DFT results

1. double perovskite Ba₂O₆ScTa: HSE enthalpy of formation -3.36 eV/atom
2. monazite-type lanthanum chromate(V): HSE enthalpy of formation -2.58 eV/atom
3. mullite-type Bi₂Fe₄O₉: HSE (remark: not the ground state) enthalpy of formation -1.51 eV/atom
4. La₄N₄PdPt [Cmmm, No. 65]: vdW-DF3-opt1 (remark: doubtful: it includes the strain energy of another functional's geometry) enthalpy of formation -1.40 eV/atom